When a LiInTe2(11-20) slab (space group P3m1) (9.0 Å film) is calculated with DFT-PBEsol, the E_vac − E_VBM is 5.54 eV. When a Ga2AlAs3(010) slab (space group Cm) (12.1 Å film) is calculated with HSE06@PBE, the E_vac − E_VBM is 5.39 eV. Measurements on GaAs (F-43m) find an ionisation energy of 5.56 eV. When the (11-20) surface of wurtzite GaAs (space group P63mc) (8.1 Å film) is calculated with PBE0@PBE, the E_vac − E_VBM is 5.90 eV. Experiment gives TiO2 (anatase, I41/amd) an ionisation energy of 7.3 eV (valence band maximum relative to vacuum). When a TiO2(10-11) slab (space group P3_121) (7.8 Å film) is calculated with SCAN, the E_vac − E_VBM is 8.26 eV.